Calculated properties

1. Ca3LaMn4O12 (Pm): r²SCAN+U atomic volume 10.8 Å3/atom